HSE06 on r2SCAN geometries predicts that cubic BN (F-43m) with Se on 3.12% of the N sites (2.7×10²¹ cm⁻³) (periodic array of neutral dopants, at the undoped r2SCAN lattice, no spin-orbit coupling) (remark: not checked against measurements) has a Fermi level position above the conduction band edge of the undoped host in the rigid-band approximation (RBA) at the same electron count of 0.762 eV and an electronic density of states at EF from the undoped band structure, rigidly filled with the same number of conduction electrons of 5.7e+21 per eV per cm³.

TASK on r2SCAN geometries predicts that wurtzite CdS, space group P6₃mc (No. 186), doped with I at 1.39% of the S sites (2.8×10^20 cm^-3) (regular array of uncharged dopant atoms, r2SCAN+rVV10-optimized cell of the undoped host, spin-orbit effects omitted) (remark: not checked against measurements) has a Fermi level position above the conduction band edge of the undoped host in the rigid-band approximation (RBA) at the same electron count of 0.571 eV and an electronic density of states at EF from the undoped band structure, rigidly filled with the same number of conduction electrons of 8.9e+20 per eV per cm³.